{"compound": "PbSnSSe(010) surface", "space_group": "P2_1/m, no. 11", "system": "film 6.3 angstroms in thickness", "method": "r2SCAN", "ionization energy [eV]": 4.51}
{"compound": "BeZnS2(11-20) surface", "space_group": "Cm, no. 8", "system": "film 7.2 angstroms in thickness", "method": "WC", "ionization energy [eV]": 6.35}
{"compound": "CsNdS2", "space_group": "R-3m", "system": "(11-20) surface, 4.2 Å film", "method": "HLE17", "ionization energy [eV]": 5.71}
{"compound": "SrPo", "space_group": "Fm-3m", "system": "(001) surface, 16.9 Å film", "method": "PBEsol", "ionization energy [eV]": 4.36}
{"compound": "IrAsTe", "space_group": "P21/c", "system": "(010) surface, 12.3 Å film", "method": "PBEsol", "ionization energy [eV]": 4.82}
{"compound": "ordered In0.5Al0.5Sb0.5As0.5(11-20) surface", "space_group": "P3m1, no. 156", "system": "film 17.3 angstroms in thickness", "method": "HISS", "ionization energy [eV]": 5.43}
{"compound": "Pb3SnS2Se2(110) surface", "space_group": "P4/mmm, no. 123", "system": "film 11.9 angstroms in thickness", "method": "LDA", "ionization energy [eV]": 4.58}
{"compound": "KGeNO(100) surface", "space_group": "Pca2_1, no. 29", "system": "film 5.7 angstroms in thickness", "method": "LDA", "ionization energy [eV]": 4.25}
{"compound": "V2CdBr6", "system": "two-dimensional (2D) nanosheet", "method": "HISS", "ionization energy [eV]": 7.48}
{"compound": "InGa2Al2N5", "space_group": "I4mm", "system": "(110) surface, 4.3 Å film", "method": "HSE06", "ionization energy [eV]": 4.80}
{"compound": "KAuCl2(11-20) surface", "space_group": "P6_3/mmc, no. 194", "system": "film 7.4 angstroms in thickness", "method": "WC", "ionization energy [eV]": 5.54}
{"compound": "ordered GeS0.25Se0.75", "space_group": "P2_1/m, no. 11", "system": "two-dimensional (2D) nanosheet, 1 monolayer", "method": "LDA", "ionization energy [eV]": 4.99}
{"compound": "WSSe", "space_group": "Pmma, no. 51", "system": "two-dimensional (2D) nanosheet, 4L", "method": "r2SCAN+D3(BJ)", "ionization energy [eV]": 5.13}
{"compound": "ordered NbMoS1.5Se2.5", "space_group": "Cm, no. 8", "system": "two-dimensional (2D) nanosheet, 2L", "method": "HISS", "remark": "doubtful", "ionization energy [eV]": 6.35}
{"compound": "Y2SnTe4", "space_group": "C2/m", "system": "(001) surface, 13.5 Å film", "method": "PBEsol", "ionization energy [eV]": 4.93}
{"compound": "La2YCu3O6(110) surface", "space_group": "C2/m, no. 12", "system": "film 3.6 angstroms in thickness", "method": "r2SCAN", "ionization energy [eV]": 4.13}